First-principles data

| formula | system | method | remark | result |
|---|---|---|---|---|
| vacuum-separated HfO2 (110) slab containing 8 cation planes and constructed from the non-centrosymmetric orthorhombic structure (space group Pca2_1) | polar axis ∥ c, surface O-to-F exchange (2 F per O) at a coverage of 1 exchanged O per 36 Å² on each face | r2SCAN+rVV10 | not checked against measurements | layer-averaged cation Bader charge (cation layer 1 from the surface, mean of top and bottom) 2.66 e; layer-averaged cation Bader charge (cation layer 2 from the surface, mean of top and bottom) 2.67 e; layer-averaged cation Bader charge (cation layer 3 from the surface, mean of top and bottom) 2.66 e; layer-averaged cation Bader charge (cation layer 4 from the surface, mean of top and bottom) 2.66 e |
| substrate-free Hf0.5Zr0.5O2 film 5 cation layers thick, cut parallel to the (111) plane of the monoclinic P21/c crystal | alternating planes of hafnium and zirconium, subjected to a biaxial strain of -3%, pristine surfaces | r2SCAN+rVV10 | not checked against measurements | average net cation charge from Bader analysis in cation layer 1, counted from the termination with the higher vacuum level 2.63 e; average net cation charge from Bader analysis in cation layer 2, counted from the termination with the higher vacuum level 2.67 e; average net cation charge from Bader analysis in cation layer 3, counted from the termination with the higher vacuum level 2.67 e; average net cation charge from Bader analysis in cation layer 4, counted from the termination with the higher vacuum level 2.67 e; average net cation charge from Bader analysis in cation layer 5, counted from the termination with the higher vacuum level 2.63 e |
| substrate-free ZrO2 film 6 cation layers thick, cut parallel to the (001) plane of the monoclinic P21/c crystal | 1 × (O → 2 Cl) per face per cell, cell area 27 Å² | r2SCAN+rVV10 | not checked against measurements | layer-averaged cation Bader charge (cation layer 1 from the surface, mean of top and bottom) 2.59 e; layer-averaged cation Bader charge (cation layer 2 from the surface, mean of top and bottom) 2.67 e; layer-averaged cation Bader charge (cation layer 3 from the surface, mean of top and bottom) 2.68 e |